1. AuCuFe₂O₄ (space group P-6m2), +1.2% biaxial strain in the (0001) plane: DFT-LDA density of states within about 0.2 eV of the Fermi level 1.197 states/eV per atom, spin polarisation near the Fermi level -24.17 %, largest spin moment on one atom 3.303 μB